{"formula": "Sr2IrBe", "sg": "R3m", "xc": "r2SCAN+rVV10", "mean energy of a set of vacancies [eV]": 1.59}
{"formula": "Sc2Hf3Si3", "sg": "P63/mcm", "xc": "r2SCAN", "mean energy of a set of vacancies [eV]": 2.67}
{"formula": "Ti5Si", "sg": "R32", "xc": "r2SCAN", "mean energy of a set of vacancies [eV]": 2.06}
{"formula": "Nd2CuGa3", "sg": "P6/mmm", "xc": "r2SCAN", "mean energy of a set of vacancies [eV]": 1.64}